Simulation summary

| crystal | system | theory | remark | result |
|---|---|---|---|---|
| F-terminated amorphous Al₂O₃ (7.2 F nm⁻²) | surface O atom (bonded to 2 Al, and to B of the adsorbate; 0.3 Å below the adsorbate-free surface's top heavy atom) beside intact adsorbed BCl3, surface coverage 0.90 nm⁻² | r²SCAN on r²SCAN+rVV10 geometries | one small patch, and a learned potential made the glass; the surface is metastable, as it has a lower form; partly dissociated, with a bond stretched by over 18%; at best metastable, as a reacted form is lower; a bond of the surface opens | atoms-in-molecules (AIM) charge on O in the ground state -1.65 e; final-state partial charge on O from Bader analysis, including the charge of the core hole -0.95 e |
| clean (111) facet of Cu | reaction HfCp(NMe2)3 → C11H22HfN3* + H* (by C-H scission; HfCp(NMe2)3 = (cyclopentadienyl)tris(dimethylamido)hafnium) at a full inhibitor layer of 1,3-dimethylimidazol-2-ylidene (bound by IMe → C5H7N2* + ½ H2; 3.4 per nm²), A = 1.48 nm², P = 10 Pa | transition-state theory on r²SCAN+rVV10 | not checked against measurements; the inhibitors move aside, over an unknown barrier; with estimated vibrations | Arrhenius activation energy E_a with the adsorbed state as initial state, T = 250 °C 1.65 eV; log10(A / s⁻¹) for the reaction from the adsorbed state at 250 °C 12.7; decadic logarithm of the rate coefficient in s⁻¹ for reaction out of the adsorbed state at 250 °C -3.1; log10 γ (γ = reaction probability per collision) at 250 °C -15.4 |